bimolecular gas-phase exchange MoO2Br2 + SiH2Cl2 → MoO2BrCl + SiH2BrCl | ωB97X-D3(BJ) | molar reaction entropy ΔrS at T = 298 K and p = 1 bar: 13.0 J/(mol K) | zero-point energy difference (products minus reactants): -0.1 kJ mol⁻¹
NH2/NH-terminated amorphous Si3N4 (4.3 NH2/nm², 4.3 NH/nm²), reaction [C5H7O2]* + Hf(OiPr)4 → OiPr* + [C5H7O2]Hf(OiPr)3 (Hf(OiPr)4 = tetraisopropoxohafnium) at a full inhibitor layer of acetylacetone (enol) (bound by Hacac + NH2* → C5H7O2* + NH3; 3.4 per nm²), less one molecule per cell,, 1.16 nm² surface unit cell, gas-phase pressure of 10 Pa | transition-state theory on rev-vdW-DF2//r2SCAN+rVV10 (remark: not checked against measurements; crowded by its periodic images; its edge-sharing tetrahedra may be unusually reactive; one patch of a glass that a learned potential made; the slab has a lower form; with estimated vibrations) | log10 of the site-normalized net reaction rate in s⁻¹ at 150 °C, with competing channels neglected: -28.9 | log10 of the site-normalized net reaction rate in s⁻¹ at 250 °C, with competing channels neglected: -24.6 | log10 of the site-normalized net reaction rate in s⁻¹ at 350 °C, with competing channels neglected: -21.6
amorphous HfO2 with 6.7 OH groups/nm², O atom (in ClOS; bonded to S, and to Hf of the surface) of reacted SOCl2 (split into ClO2S (with O from the slab, on Hf) and Cl (on Hf)), surface coverage 0.84 nm⁻² | PBEsol ΔSCF on r2SCAN+rVV10 geometries (remark: its lab check passed, but had no case like this; one small patch, and a learned potential made the glass; other products may be lower) | O 1s binding energy (referenced to the vacuum level of the adsorbate-free surface, calibrated to one measured line): 536.37 eV | O 1s core-level shift with respect to the substrate line: 1.86 eV
N_O defect in a-In-Ga-Zn-O with a cation ratio of In:Ga:Zn = 2:1:3, O site, d(O–Zn) = 1.94, 1.97 Å and d(O–In) = 2.12, 2.27 Å in the pristine structure | DD-PBE0 (remark: a learned potential made the glass; not checked against measurements, and a related check on crystals missed; one site in one model) | transition level ε(+/-) measured down from the CBM: 1.13 eV | transition level ε(+/-) measured from the VBM: 1.88 eV
the reaction CHCCHCCCHCHO* → CHCCHCCCHCO* + H* on Ru(10-11) | harmonic transition-state theory on RPBE//rev-vdW-DF2 | base-10 logarithm of the forward reaction rate constant in s⁻¹ at 200 °C: 12.5 | base-10 logarithm of the forward reaction rate constant in s⁻¹ at 300 °C: 12.6 | base-10 logarithm of the forward reaction rate constant in s⁻¹ at 400 °C: 12.6 | 300 °C reverse rate constant per site at unit coverages, log10(k/s⁻¹): 7.0 | common logarithm of the reaction probability per molecule striking the surface from the gas at 300 °C: 0.0
reaction Sc(MeCp)3* → Sc(MeCp)2* + (MeCp)* on Al/Sc-terminated Al3Sc(111) | harmonic transition-state theory on r2SCAN+rVV10//rev-vdW-DF2 (remark: the same calculation in rev-vdW-DF2 missed its lab check on barriers; only an estimate, as no saddle converged) | base-10 logarithm of the forward reaction rate constant in s⁻¹ at 200 °C: 3.9 | base-10 logarithm of the forward reaction rate constant in s⁻¹ at 300 °C: 5.4 | base-10 logarithm of the forward reaction rate constant in s⁻¹ at 400 °C: 6.4 | 300 °C reverse rate constant per site at unit coverages, log10(k/s⁻¹): -1.2 | common logarithm of the reaction probability per molecule striking the surface from the gas at 300 °C: -0.2
SiI4 adsorbed on Si-terminated CoSi2(111) | r2SCAN+rVV10//rev-vdW-DF2 (remark: the same calculation in rev-vdW-DF2 missed its lab check on binding energies) | free energy of adsorption with harmonic vibrational contributions at 200 °C and 10 Pa: 0.62 eV | free energy of adsorption with harmonic vibrational contributions at 300 °C and 10 Pa: 0.89 eV | free energy of adsorption with harmonic vibrational contributions at 400 °C and 10 Pa: 1.15 eV
solution-phase reaction Si(NH2)3(NHBH2) + H3PO4 → BH2(NH2) + Si(NH2)3(OP(O)(OH)2) with water as the solvent, in pure water, 1 M undissociated molecules, continuum solvation only | PBE0-D3(BJ)/SMD//B3LYP-D4 (remark: checked against only a few measurements) | G(products) − G(reactants) at 25 °C: -94.7 kJ mol⁻¹
alpha-quartz SiO2 (P3221), vacancy of Si, charge -1, spin 1/2, about C1 symmetry, nucleus: O with 1 O at 1.44 Å and 1 Si at 1.74 Å, part of the defect, 2.92 Å from the atom with the most spin | PBEsol on HSE06 geometries (remark: this charge is never the stable one) | isotropic ¹⁷O hyperfine constant A_iso: -3.66 MHz | ¹⁷O dipolar hyperfine coupling T (A∥ = a_iso + 2T): -15.7 MHz | CQ(¹⁷O): -18.8 MHz | integrated spin magnetization in the atom's Voronoi volume: 0.090 electrons
In-Ga-Zn oxide (amorphous, 1:4:1 metal atomic ratio), O atom (of a hydroxyl; neighbours Ga at 1.86 Å (which has 4 O), Ga at 1.96 Å (5 O); H at 0.989 Å; 0.99 Å from the defect) at interstitial H (charge -1; as a hydroxyl; nearest metals Ga at 2.4 Å, Ga at 2.4 Å, Ga at 2.4 Å, Ga at 2.5 Å and Ga at 2.8 Å) | r2SCAN meta-GGA (remark: such values missed their lab check; a learned potential made the glass; it may ionize in a larger cell; metals trap two of the electrons, and in HSE06 such forms are almost never as stable as charge +1) | NQCC C_Q for ¹⁷O: 5.34 MHz | η (EFG): 0.78
perovskite SrSnO3, (110) film at 0% biaxial strain, space group Pnma | r2SCAN+rVV10 (remark: not checked against measurements; functionals give different space groups) | strain-induced energy change ΔE from the zero-stress state: -0.1 meV per formula unit | ½(σ11 + σ22) in the film plane (positive when tensile): 0.0 GPa
O3 on clean Rh(111), molecular adsorption, coverage 1.01 nm⁻² | r2SCAN+rVV10 (remark: at best metastable, as a reacted form is lower in r2SCAN+rVV10) | adsorbate net charge from Bader analysis: -0.89 e | work function shift upon adsorption: 0.39 eV
polar orthorhombic (Pca21) ZrO2 with Sb on 6.25% of the cation sites and compensating vacancies on 1.56% of the O sites, stress-free, one quasi-random Zr30Sb2O63 cell, single domain, axis 1 the long one and 3 along the polarization as counted from fluorite | HSE06 hybrid DFT (remark: not checked against measurements) | piezoelectric strain coefficient d33: -1.2 pm/V | piezoelectric strain coefficient d31: -4.4 pm/V | piezoelectric strain coefficient d32: -2.4 pm/V | piezoelectric strain coefficient d15: -4.8 pm/V | piezoelectric strain coefficient d24: 7.3 pm/V | d33,f piezo coefficient of a clamped thin film (c-axis direction): -3.14 pm/V
Al(CH3CH(CH2)CH3)2(dmap) adsorbed on Al/Ni-terminated NiAl(110), dmap: 1-dimethylamino-2-propoxide | detailed balance with unit sticking on rev-vdW-DF2 (remark: this method missed its lab check on binding energies) | log10 of the rate constant for desorption in s⁻¹ at 200 °C: 0.3 | log10 of the rate constant for desorption in s⁻¹ at 300 °C: 3.5 | log10 of the rate constant for desorption in s⁻¹ at 400 °C: 5.8
acetylacetone (enol) adsorbed on bare β-Ga2O3(010), molecular adsorption, coverage 0.73 nm⁻² | r2SCAN+rVV10 (remark: the surface is metastable, as it has a lower form; at best metastable, as a reacted form is lower in r2SCAN+rVV10; a bond of the surface opens) | shortest interfacial C-Ga bond, adsorbate C to substrate Ga: 2.06 Å | shortest interfacial O-Ga bond, adsorbate O to substrate Ga: 1.88 Å | shortest interfacial C-O bond, adsorbate C to substrate O: 1.42 Å | shortest H···O hydrogen-bond distance in O-H···O, adsorbate as donor: 1.91 Å | largest change in C-C bond length on adsorption: 0.186 Å | maximum adsorption-induced C–O bond length change: 0.082 Å
rs-MgO (16-f.u. supercell, 1 Mg replaced with Sr), stress-free, space group Im-3m | DFT (PBEsol) (remark: not checked against measurements) | frequency of the lowest optical mode at Γ in the 32-atom cell without LO-TO splitting: 173 1/cm | highest Γ-point optical phonon frequency (32-atom cell, without LO-TO splitting): 656 1/cm
4H-SiC(0001), with one OH on each top Si atom, Hf atom (in C6H18HfN3; bonded to 3 N, and to 3 O of the surface) of the adsorbed product of the step O-H* + Hf(NMe2)4 → O-Hf(NMe2)3* + HNMe2, coverage 1.02 per nm² | r2SCAN on r2SCAN+rVV10 geometries (remark: an idealized termination; the product may have lower forms) | ground-state Bader charge of Hf: 2.50 e | final-state partial charge on Hf from Bader analysis, including the charge of the core hole: 2.53 e | adsorbate's uptake of Bader electrons in response to core ionisation (overstates the charge transfer): 0.28
Σ13 (31-40)[0001] symmetric tilt grain boundary in hcp Ti | r2SCAN meta-GGA (remark: this method missed its lab check; a lower structure may exist) | GB energy: 0.522 J m⁻² | area-normalized excess volume: 0.05 Å
pristine Mo(110), C atom (bonded to H and 2 C, and to 2 Mo of the surface; one of 2 alike) of intact adsorbed Mo(C6H6)2, surface coverage 0.89 nm⁻² | r2SCAN+rVV10 (remark: partly dissociated, with a bond stretched by over 18%; at best metastable, as a reacted form is lower) | bond length d(C-H): 1.13 Å | d_min(C–C): 1.48 Å | longest C–C bond length: 1.50 Å | minimum adsorbate–substrate bond length d(C–Mo): 2.14 Å | maximum C–Mo bond distance to the substrate: 2.52 Å | height along the surface normal, measured from the adsorbate-free slab's topmost heavy atom: 1.9 Å
bare W(110), ordered monolayer of the thiol C6H6S (R-SH → RS* + ½ H2, R = phenyl), 3.54 molecules per nm², 1 per cell | optB88-vdW on rev-vdW-DF2 geometries (remark: not checked against measurements) | ΔE_rxn per molecule (vs uncoated surface + gas, negative if favourable): -2.82 eV
reaction NiCp2(g) + SiH3N(CH3)2(g) → NiSi(s) + 2 CpH(g) + CH3NCH2(g) + H2(g) | r2SCAN+rVV10//rev-vdW-DF2 (remark: this method missed its lab check, putting depositions too far uphill) | E_elec(products) − E_elec(reactants): -0.05 eV | Gibbs free energy of reaction at 200 °C and 1 bar partial pressure of each gas: -1.40 eV | Gibbs free energy of reaction at 300 °C and 1 bar partial pressure of each gas: -1.65 eV | Gibbs free energy of reaction at 400 °C and 1 bar partial pressure of each gas: -1.91 eV
Σ31 (651)[-111] symmetric tilt grain boundary in diamond-cubic Si | r2SCAN meta-GGA (remark: may depend on the cell's size) | d_min(Si-Si): 2.28 Å
amorphous Al2O3 with 7.2 OH/nm², benzenethiol adsorbed, 1.11 nm² surface unit cell, gas-phase pressure of 10 Pa | transition-state theory on optB88-vdW//r2SCAN+rVV10 (remark: not checked against measurements; one patch of a glass that a learned potential made; the slab has a lower form) | log10(equilibrium coverage) of the molecularly adsorbed species at 250 °C, as a fraction of sites and with reactions neglected: -3.0
the aqueous equilibrium [Ge(C2H3O2)(OH)3(H2O)] + C2H4O2 ⇌ [Ge(C2H3O2)(C2H4O2)(OH)3] + H2O, ligand, in any protonation state: acetate | ωB97M-V/SMD//B3LYP-D4 with no outer waters (remark: not checked against measurements, and ωB97M-V/SMD's mean absolute error on binding constants is 8.1 log units) | logarithmic equilibrium constant log K at 25 °C: -0.1 | standard Gibbs free energy change for the reaction at 25 °C: 0.6 kJ mol⁻¹
gas-phase dissociative ionization e⁻ + Ta(NMe2)5 → Ta(NMe2)4 + NMe2⁺ + 2 e⁻ | r2SCAN-D4//ωB97X-D3(BJ) (remark: not checked against measurements; a ground state's spin is unsure; the ion is taken intact, though it has a lower isomer) | reaction threshold energy from thermochemistry at 0 K: 11.41 eV
gaseous GaMe2(StBu), name: (tert-butanethiolato)dimethylgallium | binary-encounter-Bethe (BEB) theory on Hartree-Fock orbitals with an ωB97M-V threshold (remark: not checked against measurements) | maximum of the total ionization cross section σ_ion(E) for electron collisions: 23.1 Å² | electron energy at which the ionization cross section peaks: 72 eV
P42/nmc-phase Hf0.5Zr0.5O2 with 12.5% Y and 6.25% Ge cation substitution, compensated by vacancies on 3.12% of the O sites, fully relaxed, single Hf13Zr13Y4Ge2O62 SQS | HSE06 hybrid DFT (remark: not checked against measurements; the tetragonal cell is distorted, and is tetragonal only on average) | computed energy band gap (counting any defect levels): 5.54 eV
ZrO2:Mn (Pca2₁, 3.12% cation-site substitution, 1.56% of O sites vacant for charge balance), stress-free, one SQS (Zr31MnO63), homogeneous switching, polar layers become spacers and spacers become polar | r2SCAN+rVV10 | saddle-point volume per cation site: 34.02 Å^3 | computed energy band gap (at the transition state): 2.39 eV
non-crystalline InGaZnO4 formed by cooling at 3 kelvin per picosecond, O atom (of a hydroxyl; neighbours Zn at 2.04 Å (which has 5 O), Ga at 2.06 Å (5 O), Zn at 2.15 Å (6 O); H at 0.972 Å; 0.97 Å from the defect) at interstitial H (charge -1; as a hydroxyl; nearest metals Zn at 2.5 Å, Zn at 2.6 Å, Ga at 2.7 Å, Zn at 2.8 Å and Ga at 3.2 Å) | LAK ΔSCF on r2SCAN geometries (remark: a learned potential made the glass; metals trap two of the electrons, and in HSE06 such forms are almost never as stable as charge +1; includes a lasting rearrangement of the glass; without the cell's charged background, about 0.2 eV higher per unit of positive charge) | core-electron binding energy shift ΔCEBE of O 1s from the O mean in the defect-free film: 1.32 eV
polar orthorhombic (space group No. 29, Pca2_1) ZrO2 containing Ta on 12.5% of cation sites and compensating cation-site vacancies on 3.12% of cation sites, stress-free, one SQS (Zr27Ta4O64), homogeneous switching, polar layers become spacers and spacers become polar | HSE06 on r2SCAN+rVV10 geometries (remark: not checked against measurements) | ferroelectric switching barrier: 42.5 meV per formula unit
amorphous In-Ga-Zn oxide (In:Ga:Zn = 4:1:1), O atom (neighbours In at 2.11 Å (which has 6 O), In at 2.23 Å (5 O), In at 2.26 Å (6 O), In at 2.48 Å (6 O); 2.39 Å from the defect) at interstitial H (charge 0; as H on metal; nearest metals In at 2.2 Å, In at 2.6 Å, Ga at 2.6 Å, In at 2.7 Å and In at 3.0 Å) | r2SCAN meta-GGA (remark: a learned potential made the glass; the structure isn't a minimum in HSE06; this form is never the stable one in HSE06) | atomic s spin population ρs in the PAW sphere: 0.003 electrons | on-site p spin magnetisation within the PAW radius: 0.130 electrons
association complex formed by MoOCl3 and SiH(CH3)3 in the gas phase before they exchange ligands to yield MoH(O)Cl2 and SiCl(CH3)3, spin-1/2 state | PW6B95-D3(BJ)//ωB97X-D3(BJ) (remark: not checked against measurements) | enthalpy relative to the separated reactants at 298 K: -53.6 kJ mol⁻¹